Calculated properties

When LiAlSe2 (R-3m) is calculated with optB88-vdW, the hole mass (harmonic mean over directions) is 0.525 m_e, the shear modulus (Hill average) is 37.56 GPa, the Young's modulus (Hill average) is 90.51 GPa, the elastic constant C11 is 129.1 GPa and the elastic constant C12 is 31.77 GPa.

When MgAl2HfO6 (R32) is calculated with LDA, the hole mass (harmonic mean over directions) is 0.817 m_e.

When Sn4S5Se3 (R3m) (-1.5% uniaxial strain along [1-100]) is calculated with LDA (remark: doubtful: the gap is so narrow that the bands may be inverted), the hole mass (harmonic mean over directions) is 0.652 m_e.

When CsRbCd$_2$F$_6$ (Fm-3m, No. 225) is calculated with RPBE (remark: doubtful), the hole mass (harmonic mean over directions) is 1.010 m_e.

We ran r2SCAN on Mo$_2$Se$_3$Te (P3m1, No. 156) (+1.5% biaxial strain parallel to (0001)) and found that its hole mass (harmonic mean over directions) is 0.923 m_e.

We ran RPBE on β-CuCl (ε_[1-100] = -0.8%, uniaxial) and found that its hole mass (harmonic mean over directions) is 1.094 m_e, its energy relative to the unstrained cell is 0.174 meV/atom and its uniaxial stress, positive in tension is -0.232 GPa. Experiment gives unstrained CuCl (F-43m) a hole mass of 2.01 m_e (from emission band temperature shift, exciton-electron collision emission).

We ran mBJ on BaPbTi$_2$O$_6$ (P4/mmm, No. 123) (in the unit cell of BaPbZr$_2$O$_6$) (remark: doubtful) and found that its hole mass (harmonic mean over directions) is 2.216 m_e.

When Li5F3Cl2 (R-3m) (at 6 GPa) is calculated with r2SCAN, the hole mass (harmonic mean over directions) is 0.810 m_e.

When W$_4$S$_5$Se$_3$ (P3m1, No. 156) (-2% biaxial strain parallel to (0001)) is calculated with LDA, the hole mass (harmonic mean over directions) is 1.015 m_e.

We ran PBEsol on Sr$_3$Zr$_2$TiO$_9$ (Cmmm, No. 65) and found that its hole mass (harmonic mean over directions) is 1.396 m_e, its shear modulus (Hill average) is 74.17 GPa, its Young's modulus (Hill average) is 193.4 GPa, its Poisson's ratio (Hill average) is 0.303 and its longitudinal speed of sound in a polycrystal is 7.054 km/s.

When ScYGaN$_3$ (C2/c, No. 15) is calculated with r2SCAN, the hole mass (harmonic mean over directions) is 0.343 m_e.

We ran r²SCAN+rVV10 on GeHf$_3$O$_8$ (Immm, No. 71) and found that its hole mass (harmonic mean over directions) is 1.786 m_e.

When BaHfTi$_2$O$_7$ (Imma, No. 74) is calculated with r2SCAN, the hole mass (harmonic mean over directions) is 0.714 m_e.

When tetragonal PtK₂Cl₄ (P4/mmm) is calculated with PBEsol (remark: doubtful), the hole mass (harmonic mean over directions) is 4.797 m_e.

We ran GFN1-xTB (tight binding) on HfTi$_3$O$_8$ (C222, No. 21) (4 GPa) (remark: doubtful) and found that its hole mass (harmonic mean over directions) is 3.315 m_e.

When Mg$_4$GeSiO$_8$ (F-43m, No. 216) is calculated with PBEsol, the hole mass (harmonic mean over directions) is 2.071 m_e, the shear modulus (Hill average) is 109.3 GPa, the Young's modulus (Hill average) is 271.8 GPa, the elastic constant C11 is 301.1 GPa and the elastic constant C12 is 113.6 GPa.